| Crystal | Space group | Method | Elastic constant C44 [GPa] |
|---|---|---|---|
| Sr5OSe4 | I4/mmm | MACE-MPA-0 (machine-learned potential) | 24.12 |